[rev-vdW-DF2//r2SCAN+rVV10] otherwise clean Ge (001)-2×1 surface with −3.0% in-plane lattice strain, reaction PH2* → PH* + H* (decomposition of an adsorbed fragment; the group's H moves to a surface Ge atom that is two bonds from its site, and its P atom bonds to a surface Ge atom that is two bonds from its site) at the two atoms of one dimer (Ge-PH2 and Ge-H), periodic surface cell, 2.41 nm² (remark: not checked against measurements): energy of reaction = 0.44 eV, reaction energy to the product, at the best site found = 0.04 eV
[r2SCAN] amorphous Ga-Zn oxide (Ga:Zn = 5:1), O atom (bonded to 2 Ga and 1 Zn; 2.20 Å from the defect) at an O vacancy (charge 0; the missing O was bonded to 3 Ga; nearest metals Ga at 1.6 Å, Ga at 1.7 Å, Ga at 2.1 Å, Zn at 2.8 Å and Ga at 3.0 Å) (remark: such values missed their lab check; a learned potential made the glass): ¹⁷O quadrupole coupling C_Q (eQV_zz/h) = 4.60 MHz, asymmetry parameter η of the electric field gradient tensor = 0.57
[HSE06] orthorhombic Ta3N5, Ta-site Ir (Ir(Ta)), 8f Wyckoff site, 6 N neighbours, mean distance 2.09 Å (remark: spin-orbit coupling matters here, and is left out; less sure for a partly filled d or f shell; a charge may not be stable; an unsure finite-size correction): (6+/5+) thermodynamic transition level above the valence band edge = 0.11 eV, (6+/5+) thermodynamic transition level below the conduction band edge = 2.16 eV
[HSE06 + one-dimensional multiphonon theory] anatase (TiO2), Ti-site Bi (Bi(Ti)), M_tot = 1 μ_B at q = 0, M_tot = 0 μ_B at q = -1 (remark: one charge is never the lowest (negative U); the host also self-traps holes; other routes probably dominate; such values missed their lab check badly, and real capture can be far faster): direct nonradiative multiphonon hole capture cross section at room temperature, initial charge state -1 = 3e-22 cm², direct nonradiative multiphonon hole capture cross section at T = 150 K, initial charge state -1 = 2.1e-22 cm², direct nonradiative multiphonon hole capture cross section at T = 450 K, initial charge state -1 = 8e-22 cm², hole trapping coefficient at room temperature via direct multiphonon emission, trap charge state -1 prior to capture = 2.8e-15 cm³/s, local Arrhenius activation energy of the cross-section for capturing a hole at charge -1, near 300 K = 0.04 eV